DFT results

crystal & symmetry & functional & atomic volume [Å³/atom] \\
\hline
GaO$_{7}$VY$_{2}$ & Cm & PBE & 14.8 \\